First-principles data

When a free-standing (210) film of 16 cation layers cut from rock salt (Fm-3m) MgO (2×1 cell, with 4 H2O taken up on each face per 39 Å² cell) is calculated with LDA on r2SCAN+rVV10 geometries (remark: not checked against measurements), the energy relative to the bulk rock salt (Fm-3m) phase and free H2O at 0 K is -153.2 meV per cation.